Simulation summary

Task: estimate the HSE result for silicon at the lanthanum position paired with fluorine at the oxygen position in A-type La2O3 (charge +1, spin 1/2, on the O site with 6 La at a mean 2.73 Å, about C1 symmetry, nucleus: La with 7 O at 2.32 to 2.88 Å, 3.76 Å from the atom with the most spin) (remark: hardly checked against measurements for such a metal; this charge is never the stable one; the cell is far too small for this state; the orbital term is left out, and may be large; the isotropic part lacks core polarization).
Answer: lanthanum-139 principal hyperfine constant closest to zero 55.4 MHz, middle eigenvalue of the ¹³⁹La hyperfine interaction tensor (ordered by absolute value) 61.3 MHz and principal ¹³⁹La hyperfine coupling of largest magnitude 72.3 MHz

Task: estimate the HSE result for zirconium at the hafnium position paired with lanthanum at the hafnium position in baddeleyite-type HfO2 (charge 0, spin 1/2, about C1 symmetry, nucleus: La with 7 O at 2.24 to 2.44 Å, part of the defect, 2.36 Å from the atom with the most spin) (remark: the isotropic part lacks core polarization).
Answer: lanthanum-139 principal hyperfine constant closest to zero 87.7 MHz, middle eigenvalue of the ¹³⁹La hyperfine interaction tensor (ordered by absolute value) 88.4 MHz and principal ¹³⁹La hyperfine coupling of largest magnitude 210 MHz